DFT results

AgTi3Te6(10-10) slab in #148, 7.6 Å film by GAM (remark: doubtful: it includes the strain energy of another functional's geometry) -> surface energy σ 0.12 J m-2
SnIr2Sc3(101) slab in #123, 9.0 Å film by PET-OMat-S (machine-learned potential) -> surface energy σ 1.42 J m-2
Ga5Zn2Ag4(001) slab in #12, 6.3 Å film by PBEsol -> surface energy σ 0.94 J m-2
Rh2MnZr(110) slab in #225, 8.9 Å film by PBEsol -> surface energy σ 1.98 J m-2
Li2O in Pnma, (001) surface, 11.7 Å film by rev-vdW-DF2 (remark: doubtful: it includes the strain energy of another functional's geometry) -> surface energy σ 0.79 J m-2
Zn2Cd3SSe4(11-20) slab in #160, 8.3 Å film by MACE-MPA-0+D3(BJ) (machine-learned potential) -> surface energy σ 0.46 J m-2
AuNiPd2(10-10) slab in #166, 6.4 Å film by HISS (remark: doubtful: it includes the strain energy of another functional's geometry) -> surface energy σ 1.49 J m-2
PdCo(11-20) slab in #187, 4.0 Å film by r2SCAN -> surface energy σ 1.95 J m-2
ZnAuPd3(001) slab in #15, 4.5 Å film by PBEsol -> surface energy σ 1.43 J m-2
Al3RhRu2(10-10) slab in #164, 18.2 Å film by HSE12s (remark: doubtful: it includes the strain energy of another functional's geometry) -> surface energy σ 2.96 J m-2
Pd2YSi(10-10) slab in #194, 3.7 Å film by HSE06 (remark: doubtful: it includes the strain energy of another functional's geometry) -> surface energy σ 1.70 J m-2
TiAgIn in C2/m, (100) surface, 14.3 Å film by BEEF-vdW (remark: doubtful: it includes the strain energy of another functional's geometry) -> surface energy σ 1.16 J m-2